Formula & Space group & Case & observed & Theory & Remark & Result \\
\hline
KAgCdSeS & P$\bar{1}$ & - & - & DD-r²SCANH & - & calculated band gap 3.41 eV \\
ordered ZnSn$_{0.5}$Ge$_{0.5}$P$_{0.5}$As$_{1.5}$ & P1 & - & - & MACE-MPA-0 (machine-learned potential) & - & bulk modulus B$_0$ 64 GPa \\
RbLi2SbBr6 & R-3 & - & - & SCAN+rVV10 & - & calculated smallest direct gap 3.239 eV \\
WVSi4 & P4/nmm & - & - & HSE06 & - & electronic density of states near the Fermi level (within about 0.4 eV) 0.233 states/eV per atom \\
K2NaNbO8 & I-42m & - & - & AM05 & - & lowest zone-centre optic mode frequency (negative when imaginary) 36.11 cm-1 \\
Co$_2$FeGa & P4/mmm & - & - & HSE06 & - & bulk modulus B$_0$ 120 GPa \\
Ba$_2$OsBiO$_6$ & R$\bar{3}$ & at 6 GPa & - & HSE06 & not the ground state & unit cell dimension a 5.955 Å; c lattice constant 14.34 Å; density ρ 8.707 g cm⁻³; average nearest-neighbor distance 2.132 Å; d$_{min}$(Bi–first shell) 2.277 Å; first-shell Bi bond distance (max.) 2.277 Å \\
Pt$_2$Al & Cmc2$_1$ & on the lattice of Ni2Al & - & MACE-MPA-0 (machine-learned potential) & - & lowest zone-centre optic mode frequency (negative when imaginary) 95.74 cm-1 \\
CsLi$_2$SeCl & I4mm & - & - & PBEsol & - & cell volume per atom 24.8 Å3/atom \\
Rh2O3(II)-type Ga$_2$O$_3$ & - & -2% uniaxial strain along [001] & unstrained Ga2O3 (β, C2/m): smallest direct gap = 4.9 eV (ARPES) & evGW0@PBEsol & - & calculated smallest direct gap 4.685 eV \\
LaIrZn & P$\bar{6}$m2 & +0.8% uniaxial strain along [1-100] & - & PBEsol & - & electronic density of states near the Fermi level (within about 0.2 eV) 0.465 states/eV per atom; average electron speed at the Fermi level 4.198 10⁵ m/s; energy difference ΔE with respect to the unstrained lattice 0.066 meV atom⁻¹; stress along the uniaxial loading direction (positive for tension) 0.025 GPa \\
2H-WSe$_2$ & P6$_3$/mmc & -3% uniaxial strain along [11-20] & unstrained WSe2 (2H, P63/mmc): a = 3.282, c = 12.937 Å; unstrained WSe2 (P63/mmc): density = 9.2 g/cm³ & r²SCAN+D3(BJ) & - & c lattice constant 13.14 Å; density ρ 9.394 g cm⁻³; average nearest-neighbor distance 2.515 Å; d$_{min}$(Se–first shell) 2.515 Å; first-shell Se bond distance (max.) 2.538 Å; average transverse strain 0.534 % \\
Sc$_2$Ni$_3$Pt & R$\bar{3}$m & - & - & HSE06 & - & electronic density of states near the Fermi level (within about 0.2 eV) 0.484 states/eV per atom; G$_{Hill}$ 64.88 GPa; isotropic Young's modulus in the Voigt–Reuss–Hill (VRH) scheme 171.8 GPa; elastic stiffness c11 261.5 GPa; elastic stiffness c12 117.8 GPa; elastic stiffness c13 113.3 GPa \\
ordered Ta$_{0.5}$Nb$_{0.5}$Al$_3$ & P4/mmm & - & - & RPA@r²SCAN & - & formation energy from the elements 0.08 eV per atom \\
BaTaP$_2$ & R$\bar{3}$m & - & - & LDA & - & cell volume per atom 21.3 Å3/atom \\
GaTaO$_4$ & F$\bar{4}$3m & - & - & MACE-MPA-0 (machine-learned potential) & without LO-TO splitting & highest optical phonon frequency at Γ 942 cm-1 \\
NaInTe$_2$ & I$\bar{4}$2d & - & - & PET-OMat-S (machine-learned potential) & - & lowest zone-centre optic mode frequency (negative when imaginary) 31.35 cm-1 \\
As2ZrO5 & Cmc21 & - & - & SevenNet-0 (machine-learned potential) & - & cell volume per atom 15.9 Å3/atom \\
LaPt4Al3 & R-3m & - & - & PBEsol & - & bulk modulus B$_0$ 143 GPa \\
Zr$_3$CuAl$_3$Sn$_2$ & P$\bar{6}$2m & - & - & LDA & doubtful: the average over energy may be far from the value at the Fermi level itself, and can even change the other way & electronic density of states near the Fermi level (within about 0.2 eV) 0.251 states/eV per atom \\
LiBrF4 & I-4 & - & - & LDA & - & direction-averaged hole mass m$_h$ (harmonic mean) 5.155 m_e \\
Ba2RuZnO6 & Fm-3m & +2% uniaxial strain along [111], other dimensions held & - & HSE06 & not the ground state & spin polarization P close to the Fermi level 100 % \\
Cs$_2$CaCd$_2$Se$_4$ & C2/m & - & - & r²SCAN+D3(BJ)-ATM & - & calculated band gap 2.08 eV \\
Li$_2$CdGeSe$_2$Te$_2$ & Fmm2 & -1% biaxial strain in the (010) plane & - & r2SCAN & - & energy difference ΔE with respect to the unstrained lattice 1.062 meV atom⁻¹; mean in-plane stress σ$_∥$ (positive = tensile) -0.618 GPa \\
AuCuS & Cmcm & on the lattice of AgCuS & - & PBEsol & without LO-TO splitting & highest optical phonon frequency at Γ 349 cm-1 \\
ordered MoSe$_{1.5}$Te$_{0.5}$ & P$\bar{6}$m2 & - & - & r²SCAN+D3(BJ) & - & conduction-band effective mass 0.69 m_e \\
VTaNbC$_3$ & P$\bar{3}$m1 & - & - & LDA & - & cell volume per atom 10.1 Å3/atom \\
Rh$_2$Co$_3$Ni & C2/m & +1% uniaxial strain along [001] & - & r2SCAN & - & magnetic moment per atom 1.39 μB per atom \\
SrAuGe3 & I4mm & - & - & r²SCAN+rVV10 & - & cell volume per atom 21.3 Å3/atom \\
D022-Mn$_3$Ga & I4/mmm & -2% uniaxial strain along [001] & - & r²SCAN+rVV10 & - & cell volume per atom 13.0 Å3/atom \\
ZrTaSi & P4/nmm & - & - & r²SCAN+rVV10 & - & electronic density of states near the Fermi level (within about 0.4 eV) 0.433 states/eV per atom \\
Cs$_2$LuAgBr$_6$ & Fm$\bar{3}$m & - & - & HSE06 & - & cell volume per atom 35.8 Å3/atom \\